PW6B95-D3(BJ)//ωB97X-D3(BJ) predicts that the exchange reaction RuCl₄(g) + AlH₃(g) → RuHCl₃(g) + AlH₂Cl(g) (remark: not checked against measurements; a ground state's spin is unsure) has a reaction enthalpy at 298 K of -140.0 kJ/mol.